Simulation summary

the aqueous cleavage of the Si-N bond of Si(NH2)3-NH2 (a cluster model of silicon nitride) by H2PO4⁻, 3 further explicit waters, etchant at 1 mol/L, associative path by r2SCAN-D4/SMD//B3LYP-D4 (remark: this method missed its lab check; the change with temperature is unreliable; ωB97M-V's Si-N barriers are far below those from measured etch rates) → log10(k$_{Eyring}$/s⁻¹) per bond at 80 °C with 1 mol/L etchant 7.6, log10(k$_{Eyring}$/s⁻¹) per bond at 160 °C with 1 mol/L etchant 6.8
acid hydrolysis of the Ge–O bond in the GeO$_{2}$ cluster model Ge(OH)F$_{2}$-OGe(OH)$_{3}$ by aqueous H$_{3}$O⁺, 3 further explicit waters, etchant at 1 mol/L, associative path by LC-ωPBE-D3(BJ)/SMD//B3LYP-D4 (remark: this method missed its lab check; the change with temperature is unreliable; probably too high, as the hydronium must stay beside the bond) → log10(k$_{Eyring}$/s⁻¹) per bond at 80 °C with 1 mol/L etchant 2.0, log10(k$_{Eyring}$/s⁻¹) per bond at 160 °C with 1 mol/L etchant 1.7
aqueous oxidation of the Ge-Ge bond of GeH(SiH3)2-GeH3 (a cluster model of SiGe) by HO2⁻, 3 further explicit waters, etchant at 1 mol/L, multistep oxidation by PBE0-D3(BJ)/SMD//B3LYP-D4 (remark: this method missed its lab check; the change with temperature is unreliable; ωB97M-V's barriers for Ge and SiGe are far above those from measured etch rates) → log10(k$_{Eyring}$/s⁻¹) per bond at 80 °C with 1 mol/L etchant -5.1
aqueous cleavage of the Si-H bond of Si(NH2)3-H (a cluster model of hydrogen-rich nitride or polysilazane) by water, 3 further explicit waters, in pure water, associative path by PBE0-D3(BJ)/SMD//B3LYP-D4 (remark: this method missed its lab check; the change with temperature is unreliable; probably overstates the barrier, as another protonated group would leave first) → common logarithm of the transition-state theory (TST) rate per bond per second in pure water at 80 °C -1.1, common logarithm of the transition-state theory (TST) rate per bond per second in pure water at 160 °C 1.1
aqueous-phase oxidation by the HO$_{2}$⁻ anion of the Si–H bond in SiGe modeled as a SiH$_{2}$(GeH$_{3}$)–H cluster, 3 further explicit waters, etchant at 1 mol/L, multistep oxidation by LC-ωPBE-D3(BJ)/SMD//B3LYP-D4 (remark: this method missed its lab check; the change with temperature is unreliable) → log10(k$_{Eyring}$/s⁻¹) per bond at 80 °C with 1 mol/L etchant -4.2
H3PO4-facilitated splitting of the Si–N linkage of Si(OH)3-NHSi(OH)3 (a molecular model of silicon nitride) by water in aqueous media, 3 additional explicit water molecules, 1 M etchant, associative mechanism by ωB97M-V/C-PCM//B3LYP-D4 (remark: this method missed its lab check; the change with temperature is unreliable; ωB97M-V's Si-N barriers are far below those from measured etch rates) → log10(k$_{Eyring}$/s⁻¹) per bond at 80 °C with 1 mol/L etchant 2.9, log10(k$_{Eyring}$/s⁻¹) per bond at 160 °C with 1 mol/L etchant 2.5
cleavage of the Si–H bond in the SiH(GeH$_{3}$)F–H cluster model of SiGe by HF$_{2}$⁻ in aqueous solution, 3 further explicit waters, etchant at 1 mol/L, associative path by PBE0-D3(BJ)/SMD//B3LYP-D4 (remark: this method missed its lab check; the change with temperature is unreliable) → log10(k$_{Eyring}$/s⁻¹) per bond at 80 °C with 1 mol/L etchant 2.9
the aqueous cleavage of the Si-O bond of Si(OH)F2-OSi(OH)3 (a cluster model of SiO2) by F⁻, 3 further explicit waters, etchant at 1 mol/L, associative path by ωB97M-V/C-PCM//B3LYP-D4 (remark: this method missed its lab check; the change with temperature is unreliable) → log10(k$_{Eyring}$/s⁻¹) per bond at 80 °C with 1 mol/L etchant 1.0
cleavage of the Ge-H bond in GeH(GeH$_{3}$)$_{2}$-H (Ge cluster model) by aqueous NH$_{2}$O⁻, 3 further explicit waters, etchant at 1 mol/L, direct path with no adduct by PBE0-D3(BJ)/SMD//B3LYP-D4 (remark: this method missed its lab check; the change with temperature is unreliable; ωB97M-V's barriers for Ge and SiGe are far above those from measured etch rates) → log10(k$_{Eyring}$/s⁻¹) per bond at 80 °C with 1 mol/L etchant -7.3
breaking of the In-O bond in [In(OH)$_{3}$-OSi(OH)$_{3}$]⁻ (a model cluster for indium silicate) by HCl in aqueous solution, 3 further explicit waters, etchant at 1 mol/L, its parts already together, a path on which the metal first binds the new group by PBE0-D3(BJ)/SMD//B3LYP-D4 (remark: this method missed its lab check; the change with temperature is unreliable; the metal has fewer neighbors than in many solids, so may react far more easily than its film; the metal may hold too few waters; ωB97M-V's barriers on metals are below measured ones; forms with a further bridge, which can be much lower, were left out) → log10 of the reaction rate per bond in 1/s from the Eyring equation at 80 °C with the preassociated etchant complex at 1 M 8.7
reaction of the F⁻ anion with GeH(OH)$_{2}$–SiH$_{3}$ (model compound for SiGe) that cleaves the Ge–Si linkage in water, 3 further explicit waters, etchant at 1 mol/L, associative path by DLPNO-CCSD(T)/CBS//B3LYP-D4 plus ωB97M-V/SMD solvation (remark: this method missed its lab check; the change with temperature is unreliable; ωB97M-V's barriers for Ge and SiGe are far above those from measured etch rates) → log10(k$_{Eyring}$/s⁻¹) per bond at 80 °C with 1 mol/L etchant -9.9
Si–C bond cleavage in the SiC or SiCO cluster model Si(OH)$_{3}$-CH$_{2}$SiH$_{3}$ by F⁻ in aqueous solution, 6 further explicit waters, etchant at 1 mol/L, associative path by ωB97M-V/C-PCM//B3LYP-D4 (remark: this method missed its lab check; the change with temperature is unreliable) → log10(k$_{Eyring}$/s⁻¹) per bond at 80 °C with 1 mol/L etchant -7.6